Computed values

intermetallic SrAu2Al2(112) in I4/mmm
functional: DFT (r2SCAN)
work function φ: 3.63 eV

EuOsSi2 in P21/m, (011) surface
functional: DFT (r2SCAN)
work function φ: 3.12 eV

CaAgTl in P-6m2, (11-22) surface
functional: DFT (r2SCAN)
work function φ: 3.26 eV

MnNi2 in I41/amd, (001) surface
functional: DFT (r2SCAN)
work function φ: 4.52 eV

yttrium silicide Y2Si in I4/mmm, (110) surface plane
functional: DFT (r2SCAN)
work function φ: 2.43 eV

hafnium tantalum carbide HfTaC2 in R-3m, (10-14) surface plane
functional: DFT (r2SCAN)
work function φ: 3.46 eV

intermetallic Ca3Hg2(111) in P4/mbm
functional: DFT (r2SCAN)
work function φ: 3.15 eV

manganese germanide Mn5Ge3 in P63/mcm, (11-22) surface plane
functional: DFT (r2SCAN)
work function φ: 4.27 eV

cobalt aluminum germanide Co6AlGe in P4/mmm, (112) surface plane
functional: DFT (r2SCAN)
work function φ: 4.89 eV

yttrium hafnium nitride Y4HfN5 in C2/m, (31-2) surface plane
functional: DFT (r2SCAN)
work function φ: 1.79 eV

ordered Hf0.5Zr0.5N(110) in P4/mmm
functional: DFT (r2SCAN)
work function φ: 2.10 eV

hafnium germanide Hf5Ge3 in P63/mcm, (10-10) surface plane
functional: DFT (r2SCAN)
work function φ: 4.39 eV